Crystal & Symmetry & System & Method & Remark & Result \\
\hline
Ge$_2$Sn & P-3m1, No. 164 & point defect Ge$_{\mathrm{Sn}}^{0}$, 24-atom cell & GGA-PBE & - & mean radial shift ⟨Δr⟩ of the defect's first neighbours (negative if inward) -0.125 angstrom; greatest distance moved by any host atom 0.154 angstrom \\
ilmenite-type ZnGeO3 & R-3 & - & HSE06@PBE & - & theoretical minimum direct band gap 4.474 eV \\
N$_2$SnTi$_4$Zn & P-6m2, No. 187 & point defect V$_{\mathrm{N}}^{0}$, 32-atom cell, from the pure elements & rev-vdW-DF2 & doubtful: it includes the strain energy of another functional's geometry & E$_{form}$ 4.83 eV \\
Li4Cl3Br & C2/m & neutral Br interstitial, under +3% of biaxial strain in the (001) plane ({311} on the underlying cubic axes), 32-atom cell, from the pure elements & PET-OMat-S (machine-learned potential) & - & E$_{form}$ 2.17 eV \\
NbSe$_2$ & - & point defect As$_{\mathrm{Se}}$ in a sheet, under -0.75% of biaxial strain in its plane, 4.17% As & GGA-PBEsol & - & density of states within about 0.4 eV of the Fermi energy 0.695 states/eV per atom \\
CdPbTi$_2$ & I4/mmm, No. 139 & point defect Ti$_{\mathrm{Cd}}^{0}$, 32-atom cell, from the pure elements & SevenNet-l3i5 (machine-learned potential) & - & E$_{form}$ 0.06 eV \\
epsilon-NTi$_2$ & - & point defect V$_{\mathrm{N}}^{0}$, 24-atom cell & GGA-PBEsol & - & mean radial shift ⟨Δr⟩ of the defect's first neighbours (negative if inward) 0.028 angstrom; greatest distance moved by any host atom 0.060 angstrom \\
AlIn2P2As & I-4m2 & S substituting for As, 1 in 5 & GGA-PBEsol & - & a 4.082 angstrom; unit-cell parameter c 17.54 angstrom; mean dopant–neighbour distance over the 4 closest atoms 2.606 angstrom; atomic volume change ΔΩ/Ω$_0$ -0.327 % \\
ordered AlTe$_{0.5}$Se$_{0.5}$ & - & point defect Sb$_{\mathrm{Se}}$ in a sheet, 1 in 9 & GGA-PBEsol & - & total magnetization of the cell 1 Bohr magnetons; largest on-site spin moment 0.190 Bohr magnetons \\
ordered GeS$_{0.5}$Se$_{0.5}$ & P2$_1$/m, No. 11 & sheet, 3 layers & SCAN & - & electron affinity 3.62 eV \\
ordered W$_{0.5}$Mo$_{0.5}$N & P-3m1, No. 164 & (10-10)-oriented surface, 9.8 Å film & GGA-PBEsol & - & theoretical E$_{gap}$ 0.00 eV \\
ordered Sn$_{0.5}$Ge$_{0.5}$O$_2$ & Pmmm, No. 47 & - & MACE-MPA-0 (machine-learned potential) & - & formation energy per atom -1.73 eV per atom \\
ordered Sn$_{0.25}$Si$_{0.75}$ & P3m1, No. 156 & - & PBE0 & - & theoretical largest E$_g$ near the Fermi energy 1.479 eV; theoretical HOMO-LUMO gap 1.479 eV \\
tetrarooseveltite (AsBiO$_4$) & - & (001)-oriented surface, 5.8 Å film & LAK & - & theoretical minimum direct band gap 3.539 eV \\
OPaS & F-43m, No. 216 & point defect N$_{\mathrm{S}}$, 1 in 8 & r²SCAN+SOC & - & density of states within about 0.4 eV of the Fermi energy 1.107 states/eV per atom \\
Li2O & Fm-3m & (110) surface, 14.7 Å film & GGA-PBE & - & average distance from each atom to its closest neighbor 1.975 angstrom; separation of the film's two opposite outermost atomic planes 13.05 angstrom; separation of the closest pair of atoms 1.927 angstrom \\